{"formula": "ZnEt2 adsorbed on aminated monoclinic HfO2(001), with 3.8 bridging NH2 and 3.8 bridging OH per nm²", "case": "molecular adsorption, coverage 0.95 nm⁻²", "xc": "r2SCAN+rVV10", "remark": "the surface is metastable, as it has a lower form", "surface deformation energy [eV]": 0.08, "adsorbate distortion energy [eV]": 0.18, "interaction energy between the distorted adsorbate and distorted surface [eV]": -1.39, "change in nonlocal dispersion energy on adsorption [eV]": -0.53}
{"formula": "NH₂ on the chlorinated rutile TiO₂(110) surface carrying 2.6 terminal and 2.6 bridging Cl atoms per nm²", "case": "molecular adsorption, coverage 0.87 nm⁻²", "xc": "r2SCAN+rVV10", "surface deformation energy [eV]": 0.34, "adsorbate distortion energy [eV]": 0.05, "interaction energy between the distorted adsorbate and distorted surface [eV]": -1.93, "change in nonlocal dispersion energy on adsorption [eV]": -0.20, "change in zero-point energy upon adsorption [eV]": 0.15, "largest harmonic wavenumber of the adsorbed species [cm-1]": 3553}
{"formula": "Cl adatom on NH₂/H-terminated Si(100)-(2×1) (one of each per dimer, all NH₂ on the same side of the row)", "case": "surface coverage 0.85 /nm²", "xc": "r2SCAN+rVV10", "remark": "a self-trapped state could be lower; the gap nearly closes, so it's sensitive to the cell and method; a bond of the surface opens", "surface deformation energy [eV]": 1.63, "interaction energy between the distorted adsorbate and distorted surface [eV]": -3.91, "change in nonlocal dispersion energy on adsorption [eV]": -0.16, "change in zero-point energy upon adsorption [eV]": 0.03, "largest harmonic wavenumber of the adsorbed species [cm-1]": 462}
{"formula": "NEt3 adsorbed on bare Ru(0001)", "case": "coverage 0.99 per nm², intact", "xc": "r2SCAN+rVV10", "surface deformation energy [eV]": 0.10, "adsorbate distortion energy [eV]": 0.28, "interaction energy between the distorted adsorbate and distorted surface [eV]": -1.92, "change in nonlocal dispersion energy on adsorption [eV]": -0.78}